Simulation summary

When gaseous Br2⁻ (doublet, anion of: bromine) is calculated with ωB97X-D3(BJ), the separation between the bromine atoms is 2.833 angstrom.

When gaseous Br2⁺ (doublet, cation of: bromine) is calculated with ωB97X-D3(BJ), the separation between the bromine atoms is 2.176 angstrom.